Calculated properties

Q: What does r2SCAN give for an O atom (bonded to 1 Ga and 2 Zn; 2.94 Å from the defect) at interstitial H (charge -1; as a hydroxyl; nearest metals Zn at 2.4 Å, Ga at 2.4 Å, Zn at 2.5 Å, Zn at 2.6 Å and Ga at 2.6 Å) in amorphous indium gallium zinc oxide with an atomic ratio of In:Ga:Zn = 1:3:6 (remark: not checked against measurements; a learned potential made the glass; metals trap two of the electrons, and in HSE06 such forms are almost never as stable as charge +1; includes a lasting rearrangement of the glass; without the cell's charged background, about 0.2 eV higher per unit of positive charge; with the core hole its sign may differ)?
A: The initial-state contribution to the O 1s binding energy shift from the average over O atoms in the defect-free film is -0.17 eV and the initial-state O 1s core-level shift (CLS) from the same atom's binding energy in the pristine structure is 0.03 eV.

Task: estimate the r2SCAN+rVV10 result for the band of the bend of OH bonded to two Hf (the lower in wavenumber of 2 such; 3 modes per cell) at the reacting site before the step O-H* + TiCl4 → O-TiCl3* + HCl on HfO$_2$($\bar{1}$11) (monoclinic, hydroxylated, terminal OH 2.3/nm², bridging OH 2.3/nm²) (supercell cross-section 1.3 nm²) (remark: such values missed their lab check in r2SCAN+rVV10).
Answer: harmonic freq. (intensity-weighted avg.) 933 cm-1 and harmonic band position after H → D exchange 677 cm-1

Task: estimate the DD-r2SCAN result for the complex formed by substitutional C on the O site and substitutional C on the Al site ($\mathrm{C_{O}}$–$\mathrm{C_{Al}}$) in α-aluminum(III) oxide (R$\bar{3}$c) (lowest-energy configuration for each charge state) (remark: not checked against measurements).
Answer: lowest eigenvalue of the elastic dipole tensor in charge state -3, with the Fermi level at the VBM (positive for lattice expansion) 6.1 eV, intermediate principal value of the force dipole tensor (elastic dipole, positive for dilation of the crystal) in the -3 charge state, E$_F$ at the valence band top 30.5 eV and largest principal value of the elastic dipole tensor in charge state -3 with the Fermi level at the VBM (positive for lattice expansion) 43.7 eV

Task: estimate the RPBE result for Cu migration along the Ti-terminated Rh(111)/TiN(111) coincidence interface (16:13 coincidence cell, rotation angle 13.9°, TiN strained by -0.4% and -0.4%) (remark: the same calculation in r2SCAN missed its lab check; an idealized interface).
Answer: energy of substitutional Cu relative to the lowest-energy Cu configuration there 0.00 eV